First-principles data

| Formula | Case | Method | Remark | Result |
|---|---|---|---|---|
| amorphous HfO2 surface bearing 6.7 OH groups per nm² | reaction [CHO2]* + HfCp(NMe2)3 → NMe2* + [CHO2]Hf(C5H5)(NMe2)2* (HfCp(NMe2)3 = (cyclopentadienyl)tris(dimethylamido)hafnium) at a full inhibitor layer of HCOOH (bound by HCOOH + OH* → CHO2* + H2O; 6.7 per nm²), less one molecule per cell,, 1.19 nm² surface unit cell | r2SCAN+rVV10 | not checked against measurements; from a constrained structure, not a true saddle; one patch of a glass that a learned potential made; the top may be a constrained point on the way into the layer | E_TS − E(separated reactants) -0.49 eV |
| amorphous SiO2 surface bearing 4.1 OH groups per nm² | reaction [C8H10O2Si]H* + RuO4 → [C8H10O2Si]ORuO2(OH)* at a full inhibitor layer of trimethoxy(phenyl)silane (bound by SiPh(OMe)3 + H* → SiC8H11O2* + CH4O; 2.1 per nm²), 1.45 nm² surface unit cell | optB88-vdW//r2SCAN+rVV10 | not checked against measurements; one patch of a glass that a learned potential made; the slab has a lower form | E_TS − E(separated reactants) 0.23 eV; activation barrier relative to the adsorbed state 0.82 eV; adsorbed-product state energy with respect to the isolated reactants -1.40 eV |
| clean Cu(111) | reaction C5H7O2* + H2 → Hacac + H* at a full inhibitor layer of acetylacetone (enol) (bound by Hacac → C5H7O2* + ½ H2; 2.7 per nm²), 1.48 nm² surface unit cell | optB88-vdW//r2SCAN+rVV10 | r2SCAN+rVV10 missed its lab check on layers' densities and losses | E_TS − E(separated reactants) 0.58 eV; largest E_a from a path minimum 0.55 eV; adsorbed-product state energy with respect to the isolated reactants 0.11 eV; reaction energy including product desorption, relative to the separated reactants 0.67 eV; reaction energy for desorption of the gaseous product 0.56 eV |
| clean Ru(0001) | reaction Hf(MeCp)2Me(OMe) → Hf(MeCp)2(OMe)* + Me* (Hf(MeCp)2Me(OMe) = methoxo(methyl)bis(methylcyclopentadienyl)hafnium) at a full inhibitor layer of (dimethylamino)trimethylsilane (bound by SiMe3(NMe2) → SiC5H14N* + ½ H2; 1.9 per nm²), 1.57 nm² surface unit cell | rev-vdW-DF2//r2SCAN+rVV10 | not checked against measurements; from a constrained structure, not a true saddle; the inhibitors move aside, over an unknown barrier; the top may be a constrained point on the way into the layer | E_TS − E(separated reactants) 0.66 eV; activation barrier relative to the adsorbed state 1.23 eV; ΔE_TS = E_TS(with inhibitor) − E_TS(without inhibitor), best site on each surface 1.86 eV |
| clean W(110) | reaction Ru(tmm)(CO)3 → C7H5O3Ru* + H* (by C-H scission; Ru(tmm)(CO)3 = tricarbonyl(trimethylenemethane)ruthenium) at a full inhibitor layer of aniline (bound by aniline → C6H6N* + ½ H2; 2.0 per nm²), less one molecule per cell,, 1.48 nm² surface unit cell | rev-vdW-DF2//r2SCAN+rVV10 | not checked against measurements | E_TS − E(separated reactants) -5.11 eV; activation barrier relative to the adsorbed state 0.35 eV; ΔE_TS = E_TS(with inhibitor) − E_TS(without inhibitor), best site on each surface -0.11 eV; adsorbed-product state energy with respect to the isolated reactants -6.08 eV |
| borophosphosilicate glass with three B and two P to 14 Si (modelled as Si28B6P4O75) | reaction Si-O + H2O → Si-OH + H-O of one molecule with one Si-O bond, mean over 3 typical bonds | rev-vdW-DF2 on r2SCAN+rVV10 geometries | barely checked against measurements; the glass is a bond-switching model; probably about 0.2 eV too low, to judge by coupled cluster on molecules; at some sites a higher saddle may lie on the way | ΔE‡ (relative to the separated gas molecule and glass) 1.26 eV |
| clean Mo(110) | reaction [C5H7O2]* + Hf(NMe2)4 → NMe2* + [C5H7O2]Hf(NMe2)3* (Hf(NMe2)4 = tetrakis(dimethylamido)hafnium) at a full inhibitor layer of acetylacetone (enol) (bound by Hacac → C5H7O2* + ½ H2; 3.3 per nm²), less one molecule per cell,, 1.54 nm² surface unit cell | optB88-vdW//r2SCAN+rVV10 | not checked against measurements; the reference layer relaxed to a lower form | E_TS − E(separated reactants) 0.35 eV; activation barrier relative to the adsorbed state 1.34 eV; adsorbed-product state energy with respect to the isolated reactants -0.07 eV |
| amorphous Al2O3 surface bearing 7.2 OH groups per nm² | reaction Mo(cht)(CO)3 → Mo(cht)(CO)2* + CO (Mo(cht)(CO)3 = tricarbonyl(cycloheptatriene)molybdenum) at a full inhibitor layer of (dimethylamino)trimethylsilane (bound by SiMe3(NMe2) + H* → SiC3H9* + C2H7N; 2.7 per nm²), less one molecule per cell,, 1.11 nm² surface unit cell | optB88-vdW//r2SCAN+rVV10 | not checked against measurements; an unconfirmed saddle; one patch of a glass that a learned potential made; the slab has a lower form | E_TS − E(separated reactants) 0.38 eV; activation barrier relative to the adsorbed state 1.57 eV; ΔE_TS = E_TS(with inhibitor) − E_TS(without inhibitor), best site on each surface 0.23 eV |
| amorphous TiO2 surface bearing 4.1 OH groups per nm² | reaction Ru(tmm)(CO)3 → Ru(tmm)(CO)2* + CO (Ru(tmm)(CO)3 = tricarbonyl(trimethylenemethane)ruthenium) at a full inhibitor layer of ethanol (bound by EtOH + OH* → C2H5O* + H2O; 4.1 per nm²), 1.46 nm² surface unit cell | r2SCAN+rVV10 | not checked against measurements; one patch of a glass that a learned potential made | E_TS − E(separated reactants) 1.35 eV; activation barrier relative to the adsorbed state 2.05 eV; ΔE_TS = E_TS(with inhibitor) − E_TS(without inhibitor), best site on each surface 0.37 eV; adsorbed-product state energy with respect to the isolated reactants 0.69 eV; reaction energy including product desorption, relative to the separated reactants 0.89 eV |
| Si(100)-2×1:H, with a single H on every dimer atom | reaction Si-H* + MoCl5 → Si-MoCl4* + HCl at a full inhibitor layer of butylphosphonic acid (bound by BuPO3H2 + H* → PC4H10O3* + H2; 5.1 per nm²), 1.18 nm² surface unit cell | rev-vdW-DF2//r2SCAN+rVV10 | not checked against measurements; a surface atom is drawn up, over an unknown barrier; from a constrained structure, not a true saddle; its electronic state is in doubt; other bonds change too | E_TS − E(separated reactants) 3.41 eV; activation barrier relative to the adsorbed state 3.99 eV; ΔE_TS = E_TS(with inhibitor) − E_TS(without inhibitor), best site on each surface 3.39 eV |
| amorphous WO3 with 4.1 OH per nm² (a model of tungsten's native oxide) | reaction O-H* + Ru(EtCp)2 → O-Ru(EtCp)* + EtCpH (Ru(EtCp)2 = bis(ethylcyclopentadienyl)ruthenium) at a full inhibitor layer of acetic acid (bound by AcOH + OH* → C2H3O2* + H2O; 3.4 per nm²), less one molecule per cell,, 1.46 nm² cell | r2SCAN+rVV10 | not checked against measurements; from a constrained structure, not a true saddle; one patch of a glass that a learned potential made | E_TS − E(separated reactants) 0.38 eV; ΔE_TS = E_TS(with inhibitor) − E_TS(without inhibitor), best site on each surface 0.51 eV |
| methylated silica glass (SiCOH) with three Si atoms for every two methyl groups (simulation cell Si27C18O45H54) | reaction Si-CH3 + CH3OH → Si-OCH3 + CH4 of one molecule with one Si-CH3 bond, 3 typical bonds, averaged | r2SCAN on r2SCAN+rVV10 geometries | barely checked against measurements; the glass is a bond-switching model; probably about 0.2 eV too low, to judge by coupled cluster on molecules | ΔE‡ (relative to the separated gas molecule and glass) 2.08 eV; energy barrier relative to the most stable pre-reaction complex at the bond 2.10 eV |
| clean TiN(100) | reaction RuCp2 → C10H9Ru* + H* (by C-H scission, with the H going to the surface's N; RuCp2 = bis(cyclopentadienyl)ruthenium) at a full inhibitor layer of butanal (bound by butanal → C4H7O* + ½ H2; 5.6 per nm²), 1.78 nm² surface unit cell | rev-vdW-DF2//r2SCAN+rVV10 | not checked against measurements; a spectator ligand has slipped on or left its metal; an unconfirmed saddle; the inhibitors move aside, over an unknown barrier | E_TS − E(separated reactants) 3.13 eV; ΔE_TS = E_TS(with inhibitor) − E_TS(without inhibitor), best site on each surface 2.71 eV |
| Cu2O(100) with 5.6 bridging OH per nm² (a model of copper's native oxide) | reaction [C2H5O]* + Hf(NMe2)4 → NMe2* + [C2H5O]Hf(NMe2)3 (Hf(NMe2)4 = tetrakis(dimethylamido)hafnium) at a full inhibitor layer of ethanol (bound by EtOH + OH* → C2H5O* + H2O; 5.6 per nm²), 1.43 nm² cell | r2SCAN+rVV10 | not checked against measurements; a higher saddle may lie on the way; from a constrained structure, not a true saddle | E_TS − E(separated reactants) 1.35 eV; activation barrier relative to the adsorbed state 1.94 eV |
| hydroxylated m-ZrO2(-111) with 4.5 bridging OH/nm² | reaction O-H* + Ru(EtCp)2 → O-Ru(EtCp)* + EtCpH (Ru(EtCp)2 = bis(ethylcyclopentadienyl)ruthenium) at a full inhibitor layer of acetic acid (bound by AcOH + OH* → C2H3O2* + H2O; 4.5 per nm²), less one molecule per cell,, 1.33 nm² surface unit cell | r2SCAN+rVV10 | not checked against measurements | E_TS − E(separated reactants) 1.93 eV; activation barrier relative to the adsorbed state 3.06 eV; ΔE_TS = E_TS(with inhibitor) − E_TS(without inhibitor), best site on each surface 1.14 eV; adsorbed-product state energy with respect to the isolated reactants 1.06 eV; reaction energy including product desorption, relative to the separated reactants 1.47 eV |
| amorphous Si3N4 with 4.3 NH2 and 4.3 NH per 100 Å² of surface | reaction N-H* + MoCl5 → N-MoCl4* + HCl at a full inhibitor layer of benzenethiol (bound by PhSH + NH2* → C6H5S* + NH3; 3.4 per nm²), 1.16 nm² surface unit cell | HSE06-D3(BJ)//r2SCAN+rVV10 | not checked against measurements; its edge-sharing tetrahedra may be unusually reactive; one patch of a glass that a learned potential made; the slab has a lower form | E_TS − E(separated reactants) 1.94 eV; activation barrier relative to the adsorbed state 2.57 eV; ΔE_TS = E_TS(with inhibitor) − E_TS(without inhibitor), best site on each surface 3.21 eV; adsorbed-product state energy with respect to the isolated reactants 1.57 eV; reaction energy including product desorption, relative to the separated reactants 1.12 eV |
| non-crystalline Al2SiO5 | reaction Si-O + HF → Si-F + H-O of one molecule with one Si-O bond, attack on Si bonded to 4 O, cleaving one typical 1.63 Å bond to O that bridges 2 Si at 170° | PBE0-D3(BJ) on r2SCAN+rVV10 geometries | barely checked against measurements; a learned potential made the glass; other bonds change too; probably about 0.2 eV too low, to judge by coupled cluster on molecules; the search is unsure in glasses with a metal; the highest of 2 saddles | ΔE‡ (relative to the separated gas molecule and glass) 1.03 eV |
| fluorine-doped silicate glass (SiOF) with 7 at% F (Si36F8O68 supercell) | reaction Si-O + H2 → Si-H + H-O of one molecule with one Si-O bond, attack on Si bonded to 4 O, cleaving one typical 1.62 Å bond to O that bridges 2 Si at 150° | r2SCAN+rVV10 | barely checked against measurements; the glass is a bond-switching model; probably about 0.2 eV too low, to judge by coupled cluster on molecules | ΔE‡ (relative to the separated gas molecule and glass) 2.64 eV; energy barrier relative to the most stable pre-reaction complex at the bond 2.77 eV |
| amorphous Ta2O5 surface bearing 4.7 OH groups per nm² | reaction [C4H9O3P]H* + HfCl4 → [C4H9O3P]HfCl3* + HCl at a full inhibitor layer of butylphosphonic acid (bound by BuPO3H2 + OH* → PC4H10O3* + H2O; 4.7 per nm²), less one molecule per cell,, 1.27 nm² surface unit cell | ωB97M-V//r2SCAN+rVV10 | not checked against measurements; from a constrained structure, not a true saddle; one patch of a glass that a learned potential made; the products lie above the transition state; the reference layer relaxed to a lower form; the slab has a lower form | E_TS − E(separated reactants) -1.18 eV |
| amorphous hydrogenated silicon carbonitride (a-SiCN:H) containing 39 at.% hydrogen (Si36N22C28H54 model) | reaction Si-C + CH3OH → Si-OCH3 + H-C of one molecule with one Si-C bond, one representative site, d(Si–C) = 1.89 Å, attacked Si bound to 3 N + 1 C, leaving C to 2 H + 2 Si, ∠Si–C–X = 107°, 110°, 115° | PBE0-D3(BJ) on r2SCAN+rVV10 geometries | barely checked against measurements; the glass is a bond-switching model; probably about 0.2 eV too low, to judge by coupled cluster on molecules | ΔE‡ (relative to the separated gas molecule and glass) 2.66 eV; energy barrier relative to the most stable pre-reaction complex at the bond 3.23 eV |
| x = 1.5 composition of a-SiOₓ modeled by Si44O66 | reaction Si-O + HF → Si-F + H-O of one molecule with one Si-O bond, for a representative 1.63 Å Si–O bond, attacked Si coordinated by 3 O and 1 Si, leaving O by 2 Si, Si–O–Si angle 137° | rev-vdW-DF2 on r2SCAN+rVV10 geometries | barely checked against measurements; the glass is a bond-switching model; probably about 0.2 eV too low, to judge by coupled cluster on molecules | ΔE‡ (relative to the separated gas molecule and glass) 0.95 eV; energy barrier relative to the most stable pre-reaction complex at the bond 1.44 eV |